| formula | space group | case | functional | remark | substitutional energy [eV] |
|---|---|---|---|---|---|
| W3MoS4Se4 | P-6m2 | As substituting for Se (next to 3 Mo), 1 in 12 | PBE+D3(BJ) | - | 1.53 |
| BaPt2S3 | P4_12_12 | substitutional Ca impurity at the Ba site, 1 out of 4 | DFT (PBE) | - | 0.82 |
| BiFe2AlO6 | R3 | substitutional Sn impurity at the Fe site (site 1 of 2), 1 out of 8 | optB88-vdW | doubtful: it includes the strain energy of another functional's geometry | 0.49 |
| B3N2P | R32 | substitutional C impurity at the N site (site 2 of 2), 1 out of 12 | PBE+D3 | doubtful: it includes the strain energy of another functional's geometry | 3.31 |
| In7GaTeSe7 | P3m1 | As substituting for Se (site 4 of 7), 1 in 28 | PBE+D3(BJ) | - | 1.57 |
| ordered Si0.5Sn0.5 | Pmma | substitutional S impurity at the Sn site, 1 out of 16 | DFT (PBE) | - | -0.79 |
| MgCdSSe | R3m | substitutional P impurity at the S site, 1 out of 7 | DFT (PBEsol) | - | 2.66 |
| Ge2SiN4 | Pm | substitutional Al impurity at the Ge site (site 3 of 4), 1 out of 12 | SevenNet-0 (machine-learned potential) | - | -1.80 |
| Ba2ZnTeO6 | I4/mmm | substitutional Y impurity at the Ba site, 1 out of 6 | DFT (PBE) | doubtful: it includes the strain energy of another functional's geometry | -1.64 |
| ordered AlSe0.5S0.5 | P-6m2 | substitutional Zn impurity at the Al site (next to 1 Al and 3 S), 1 out of 16 | PBE+D3(BJ) | - | 1.12 |
| ordered Mg0.6Zn0.4O | C2/m | substitutional Li impurity at the Zn site, 1 out of 6 | DFT (PBEsol) | - | 0.09 |
| ZnHgSTe | Pmm2 | substitutional Sb impurity at the Te site, 1 out of 8 | r2SCAN meta-GGA | - | 1.17 |
| CoNi2Al3 | P-3m1 | substitutional Sn impurity at the Al site (next to 2 Co and 6 Ni), 1 out of 18 | DFT (PBEsol) | - | 1.46 |
| CoPtNi | P3m1 | substitutional Cu impurity at the Pt site, 1 out of 9 | DFT (PBE) | doubtful | 0.19 |
| In5GaS6 | - | substitutional Zn impurity at the In site (site 2 of 3) in a sheet, 1 out of 15 | PBE+D3 | doubtful: it includes the strain energy of another functional's geometry | 0.79 |
| Pb2SSe | P4mm | Al substituting for Pb (next to 2 S and 4 Se), 1 in 16 | r2SCAN meta-GGA | - | 0.44 |
| GaP | P3m1 | Si substituting for Ga, under +0.75% of biaxial strain in the (0001) plane, 1 in 18 | DFT (PBE) | doubtful | 1.25 |
| ordered Zr0.25Hf0.75O2 | P2/m | substitutional N impurity at the O site (site 3 of 4), 1 out of 16 | SevenNet-l3i5 (machine-learned potential) | - | 5.35 |
| rocksalt lead selenide | Fm-3m | substitutional As impurity at the Se site, 1 out of 16 | PET-MAD-S 1.6 (machine-learned potential) | - | 1.30 |
| Ca2BiNbO6 | Amm2 | substitutional Pb impurity at the Ca site, 1 out of 8 | PET-OMat-S (machine-learned potential) | - | 3.82 |
| CuAu-I ordered In0.5Ga0.5As | - | substitutional Se impurity at the As site, 1 out of 16 | DFT (PBEsol) | doubtful: it includes the strain energy of another functional's geometry | 0.08 |
| MoSi3C4 | P3m1 | B substituting for C (site 4 of 4), 1 in 16 | DFT (PBEsol) | - | 1.57 |
| Cd6S5Se | Cm | substitutional In impurity at the Cd site (site 1 of 6), 1 out of 18 | DFT (PBEsol) | - | 0.78 |
| Cu2Sb | P4/nmm | Fe substituting for Cu (12-fold site), 1 in 16 | PET-OMat-S (machine-learned potential) | - | 0.30 |
| ZnGeN2 | P3m1 | Fe substituting for Ge, 1 in 9 | r2SCAN meta-GGA | - | 0.28 |
| Si2GeSn | P-4m2 | As substituting for Sn, 1 in 8 | DFT (PBEsol) | - | 0.29 |
| CdBr2 (cadmium bromide) | - | substitutional In impurity at the Cd site in a sheet, 1 out of 12 | DFT (PBE) | - | 0.85 |
| LiSbSe2 | - | substitutional Bi impurity at the Se site (6-fold site) in a sheet, 1 out of 16 | PBE+D3(BJ) | doubtful: it includes the strain energy of another functional's geometry | 2.13 |
| As (arsenic) | - | substitutional Te in a sheet, in-plane ε_xx = ε_yy = +2%, 1/32 substitution | DFT-LDA | - | 0.80 |
| Nb (niobium) | I4/mmm | substitutional Zr, +1.5% biaxial strain in the (001) plane, 1/32 doping | PET-OMat-S (machine-learned potential) | - | 0.29 |
| W (tungsten) | Im-3m | substitutional Hf, 1 out of 32 | MACE-MPA-0 (machine-learned potential) | - | -0.09 |
| 2H-tungsten diselenide | - | substitutional P impurity at the Se site, 1 out of 16 | MACE-MPA-0+D3(BJ) (machine-learned potential) | - | 0.93 |